crystal	system	functional	remark	log10[k(400 °C)/s⁻¹]	log10[k(600 °C)/s⁻¹]	log10[k(800 °C)/s⁻¹]	log10[k(1000 °C)/s⁻¹]
otherwise clean Si(001)-2×1, strained by −1.5% in its plane	reaction SiH2Cl* → SiH2* + Cl* (decomposition of an adsorbed fragment; the group's Cl moves to a surface Si atom that is three or more bonds from its site, and its Si atom bonds to a surface Si atom that is two bonds from its site) at the two atoms of one dimer (Si-SiH2Cl and Si-Cl), 2.29 nm² cell	transition-state theory on HSE06-D3(BJ)//r2SCAN+rVV10	r2SCAN+rVV10 missed its lab check on barriers; a state with two lone dangling bonds may have a lower, spin-polarized form; the reference surface relaxed to a lower form	8.4	9.2	9.6	10.0